Simulation summary

In the lab, LiF (Fm-3m) shows a band gap of 14.2 eV (bulk). When LiF (P6_3/mmc, hexagonal) is calculated with hybrid DFT (HSE06), the calculated bandgap energy is 9.9 eV.

We ran hybrid DFT (HSE06) on Ba2TeClF2 (Cmmm, orthorhombic) and found that its calculated bandgap energy is 2.4 eV.

When Ca2BeN2 (Ibam, orthorhombic) is calculated with HSEsol, the calculated bandgap energy is 2.7 eV.

We ran DFT (r2SCAN) on Cs4CrAgAs3 (P21/m) and found that its calculated bandgap energy is 0.9 eV.

When LaHSe (P6_3/mmc, hexagonal) is calculated with r2SCAN+rVV10, the calculated bandgap energy is 2.5 eV.

When Ca3SbN (Pm-3m, cubic) is calculated with DD-r2SCANH with spin-orbit coupling, the calculated bandgap energy is 1.2 eV.

When Ba4CoFe3O11 (I4mm, tetragonal) is calculated with DFT (r2SCAN), the calculated bandgap energy is 0.7 eV.

When Cs2CdGeTe4 (I-42m, tetragonal) is calculated with hybrid DFT (HSE06), the calculated bandgap energy is 1.5 eV.

When LuAc3Te6 (R-3c, rhombohedral) is calculated with hybrid DFT (HSE06), the calculated bandgap energy is 1.6 eV.

When NaZn2InS4 (R-3m) is calculated with hybrid DFT (HSE06), the calculated bandgap energy is 3.2 eV.

When Li2MgO2 (P-3m1, trigonal) is calculated with hybrid DFT (HSE06), the calculated bandgap energy is 6.8 eV.

When KPt4P (C2/m, monoclinic) is calculated with DFT (r2SCAN), the calculated bandgap energy is 0.0 eV.

We ran hybrid DFT (HSE06) on SbAsTe3 (P31) and found that its calculated bandgap energy is 0.8 eV.

When CsLaHgS3 (Cmcm) is calculated with r2SCAN+rVV10, the calculated bandgap energy is 2.3 eV.

We ran r2SCAN+U on RbKMnCl5 (Pmmm, orthorhombic) and found that its calculated bandgap energy is 1.2 eV.

We ran hybrid DFT (HSE06) on ThI2Br2 (P4bm) and found that its calculated bandgap energy is 2.7 eV.